At the r²SCAN+rVV10 level, orthorhombic CoAsS(100) deposited on layered perovskite Ca3Ti2O7(100), fit 2 shows a work of separation of 0.701 J/m², a shortest distance across of 1.89 Å and an interface dipole of 3.46 eV.

According to r²SCAN+rVV10, cubic YPt3(110) deposited on sulvanite-type Cu3TaTe4(110), fit 2 has a shortest distance across of 2.48 Å and an interface dipole of 0.00524 eV.

According to r²SCAN+rVV10, Fm-3m SrO(100) on I4/mmm Ba4As2O(001), fit 2 has a work of separation of 0.517 J/m², a shortest distance across of 2.64 Å and an interface dipole of -0.758 eV.

At the r²SCAN level, Zn2NCl in Pna2_1 shows a net magnetic moment of 0.0 μB/atom.

According to r²SCAN+rVV10, oP10-CrB4(001) deposited on rhombohedral LaAlO3(0001) has a shortest distance across of 1.45 Å and an interface dipole of 1.74 eV.

According to r²SCAN, Ru in contact with SiGe(110) has an interface energy of 0.433 J/m².

At the r²SCAN+rVV10 level, tetragonal ZrH2(101) deposited on monoclinic HfS3(001) shows a shortest distance across of 2.39 Å and an interface dipole of -1.07 eV.

At the r²SCAN level, C dissolved in Ag at 750 K shows a free energy of segregation to grain boundaries of -0.161 eV, a segregation energy at the deepest site of -0.491 eV and a volume added per dissolved atom of 10.6 Å³.

At the r²SCAN+rVV10 level, face-centered cubic Au(111) deposited on Td-TaIrTe4(001) shows a work of separation of 0.838 J/m², a shortest distance across of 2.80 Å and a contact potential of 0.703 eV.

At the r²SCAN+rVV10 with HSE06 band edges level, rhombohedral Bi2Te2Se(0001) grown on rhombohedral GeSb2Te4(0001) shows a valence offset (film less substrate) of -0.696 eV and a conduction offset (film less substrate) of -0.627 eV.

At the r²SCAN+rVV10 level, CrB-type NiB(110) deposited on tetragonal WO3(001) (remark: this method failed a lab check: work of separation) shows a work of separation of 1.13 J/m².

According to r²SCAN+rVV10, hexagonal PtSn(10-11) deposited on cubic CsH(100) has a shortest distance across of 1.62 Å and an interface dipole of 3.71 eV.